Cu3Co2Ni in No. 164 by PET-OMat-S (machine-learned potential) → elastic stiffness coefficient c11 295.1 GPa, elastic stiffness coefficient c12 126.2 GPa, elastic stiffness coefficient c13 77.25 GPa, elastic stiffness coefficient c33 347.9 GPa, elastic stiffness coefficient c44 39.15 GPa
Ni2AuSn in No. 216 by MACE-MPA-0 (machine-learned potential) → elastic stiffness coefficient c11 106.9 GPa, elastic stiffness coefficient c12 151.9 GPa, elastic stiffness coefficient c44 38.09 GPa
W4C3 in No. 166 by MACE-MPA-0 (machine-learned potential) → elastic stiffness coefficient c11 450.1 GPa, elastic stiffness coefficient c12 234.2 GPa, elastic stiffness coefficient c13 285.7 GPa, elastic stiffness coefficient c33 490.1 GPa, elastic stiffness coefficient c44 -13.47 GPa
zinc-blende PbTe in F-43m by PET-OMAD-S (machine-learned potential) → elastic stiffness coefficient c11 26.69 GPa, elastic stiffness coefficient c12 35.11 GPa, elastic stiffness coefficient c44 -8.90 GPa
SiSSe in P3m1 by PBE+D3(BJ) (remark: doubtful) → elastic stiffness coefficient c11 182.8 GPa
CuGeAs in No. 216 by MACE-MPA-0 (machine-learned potential) → elastic stiffness coefficient c11 92.81 GPa, elastic stiffness coefficient c12 55.48 GPa, elastic stiffness coefficient c44 -3.17 GPa
Nb in No. 225 by DFT (PBE) (remark: doubtful: the cell is unstable against strain in DFT) → elastic stiffness coefficient c11 -18.61 GPa, elastic stiffness coefficient c12 255.0 GPa, elastic stiffness coefficient c44 -60.57 GPa
RbWAs2F in No. 123 by PET-MAD-S 1.6 (machine-learned potential) → elastic stiffness coefficient c11 236.3 GPa, elastic stiffness coefficient c12 11.10 GPa, elastic stiffness coefficient c13 50.34 GPa, elastic stiffness coefficient c33 111.5 GPa, elastic stiffness coefficient c44 48.57 GPa
Ru in Im-3m by DFT (PBEsol) (remark: doubtful: the cell is unstable against strain in DFT) → elastic stiffness coefficient c11 56.69 GPa, elastic stiffness coefficient c12 449.5 GPa, elastic stiffness coefficient c44 195.3 GPa
NaCuTiN2 in No. 115 by PET-MAD-S 1.6 (machine-learned potential) → elastic stiffness coefficient c11 175.9 GPa, elastic stiffness coefficient c12 97.17 GPa, elastic stiffness coefficient c13 22.19 GPa, elastic stiffness coefficient c33 93.27 GPa, elastic stiffness coefficient c44 -0.15 GPa
Cd2BiCl in No. 166 by PET-OMAD-S (machine-learned potential) → elastic stiffness coefficient c11 34.92 GPa, elastic stiffness coefficient c12 47.33 GPa, elastic stiffness coefficient c13 30.11 GPa, elastic stiffness coefficient c33 55.46 GPa, elastic stiffness coefficient c44 0.93 GPa
Cd2LiGe in No. 216 by PET-OMAD-S (machine-learned potential) → elastic stiffness coefficient c11 48.17 GPa, elastic stiffness coefficient c12 57.80 GPa, elastic stiffness coefficient c44 8.40 GPa
Ba2Ag2CSe in No. 187 by DFT (PBE) → elastic stiffness coefficient c11 71.88 GPa, elastic stiffness coefficient c12 75.29 GPa, elastic stiffness coefficient c13 25.43 GPa, elastic stiffness coefficient c33 62.41 GPa, elastic stiffness coefficient c44 20.89 GPa
LiCaTl2 in No. 216 by PET-MAD-S 1.6 (machine-learned potential) → elastic stiffness coefficient c11 24.94 GPa, elastic stiffness coefficient c12 33.63 GPa, elastic stiffness coefficient c44 -3.32 GPa
Au4NBr in No. 215 by PET-OMat-S (machine-learned potential) → elastic stiffness coefficient c11 54.17 GPa, elastic stiffness coefficient c12 59.13 GPa, elastic stiffness coefficient c44 7.05 GPa
Cs4WSO6 in No. 143 by PET-MAD-S 1.6 (machine-learned potential) → elastic stiffness coefficient c11 24.69 GPa, elastic stiffness coefficient c12 31.67 GPa, elastic stiffness coefficient c13 15.55 GPa, elastic stiffness coefficient c33 25.79 GPa, elastic stiffness coefficient c44 -6.92 GPa
Al2NP in No. 187 by rev-vdW-DF2 (remark: doubtful: the cell is unstable against strain in DFT) → elastic stiffness coefficient c11 175.8 GPa, elastic stiffness coefficient c12 201.1 GPa, elastic stiffness coefficient c13 30.22 GPa, elastic stiffness coefficient c33 44.57 GPa, elastic stiffness coefficient c44 12.41 GPa
Al6N5Sb in No. 156 by PET-OMat-S (machine-learned potential) → elastic stiffness coefficient c11 267.2 GPa, elastic stiffness coefficient c12 109.4 GPa, elastic stiffness coefficient c13 42.44 GPa, elastic stiffness coefficient c33 202.1 GPa, elastic stiffness coefficient c44 -86.98 GPa
BaCuOF in No. 129 by SevenNet-0 (machine-learned potential) → elastic stiffness coefficient c11 34.61 GPa, elastic stiffness coefficient c12 85.18 GPa, elastic stiffness coefficient c13 58.45 GPa, elastic stiffness coefficient c33 143.3 GPa, elastic stiffness coefficient c44 -13.19 GPa
NaLiO2 in P63/mmc by SevenNet-l3i5 (machine-learned potential) (remark: doubtful: the cell is unstable against strain in DFT) → elastic stiffness coefficient c11 -17.34 GPa, elastic stiffness coefficient c12 240.8 GPa, elastic stiffness coefficient c13 25.89 GPa, elastic stiffness coefficient c33 79.11 GPa, elastic stiffness coefficient c44 11.63 GPa
YScO3 in No. 156, on the lattice of LaScO3 by DFT (PBEsol) → elastic stiffness coefficient c11 169.8 GPa, elastic stiffness coefficient c12 71.91 GPa, elastic stiffness coefficient c13 39.82 GPa, elastic stiffness coefficient c33 70.82 GPa, elastic stiffness coefficient c44 39.60 GPa
Cs2Zn3N2Se in No. 191 by MACE-MPA-0 (machine-learned potential) → elastic stiffness coefficient c11 59.95 GPa, elastic stiffness coefficient c12 55.40 GPa, elastic stiffness coefficient c13 1.66 GPa, elastic stiffness coefficient c33 31.69 GPa, elastic stiffness coefficient c44 -5.42 GPa
BaCaO2 in R-3m by DFT (PBEsol) (remark: doubtful: the cell is unstable against strain in DFT) → elastic stiffness coefficient c11 63.18 GPa, elastic stiffness coefficient c12 25.39 GPa, elastic stiffness coefficient c13 30.33 GPa, elastic stiffness coefficient c33 153.4 GPa, elastic stiffness coefficient c44 -45.81 GPa
MgSnZn2O4 in P-42m by SevenNet-0 (machine-learned potential) → elastic stiffness coefficient c11 121.7 GPa, elastic stiffness coefficient c12 90.76 GPa, elastic stiffness coefficient c13 89.02 GPa, elastic stiffness coefficient c33 116.7 GPa, elastic stiffness coefficient c44 -9.98 GPa
LaB2 in I4/mmm by PBE+D3(BJ) (remark: doubtful: the cell is unstable against strain in DFT) → elastic stiffness coefficient c11 130.4 GPa, elastic stiffness coefficient c12 50.65 GPa, elastic stiffness coefficient c13 11.59 GPa, elastic stiffness coefficient c33 182.4 GPa, elastic stiffness coefficient c44 -27.31 GPa
rock-salt VO in Fm-3m by WC (remark: doubtful: the cell is unstable against strain in DFT) → elastic stiffness coefficient c11 514.0 GPa, elastic stiffness coefficient c12 153.7 GPa, elastic stiffness coefficient c44 -73.87 GPa
LiMg in No. 123 by DFT (r2SCAN) (remark: doubtful: the k-mesh, or the interpolation on it, may be too coarse) → elastic stiffness coefficient c11 39.07 GPa, elastic stiffness coefficient c12 19.62 GPa, elastic stiffness coefficient c13 21.29 GPa, elastic stiffness coefficient c33 34.01 GPa
Zr2TiSiO8 in No. 82 by MACE-MPA-0+D3(BJ) (machine-learned potential) → elastic stiffness coefficient c11 321.8 GPa, elastic stiffness coefficient c12 203.5 GPa, elastic stiffness coefficient c13 131.8 GPa, elastic stiffness coefficient c33 290.5 GPa, elastic stiffness coefficient c44 26.15 GPa
ZrTa in R-3m by MACE-MPA-0 (machine-learned potential) → elastic stiffness coefficient c11 134.9 GPa, elastic stiffness coefficient c12 128.7 GPa, elastic stiffness coefficient c13 102.7 GPa, elastic stiffness coefficient c33 153.1 GPa, elastic stiffness coefficient c44 -13.31 GPa
Pb in No. 229 by WC (remark: doubtful: the cell is unstable against strain in DFT) → elastic stiffness coefficient c11 33.40 GPa, elastic stiffness coefficient c12 53.12 GPa, elastic stiffness coefficient c44 18.48 GPa
ZnSiN2 in No. 187 by PBE+D3(BJ) (remark: doubtful: the cell is unstable against strain in DFT) → elastic stiffness coefficient c11 294.9 GPa, elastic stiffness coefficient c12 371.7 GPa, elastic stiffness coefficient c13 -0.35 GPa, elastic stiffness coefficient c33 143.1 GPa, elastic stiffness coefficient c44 7.46 GPa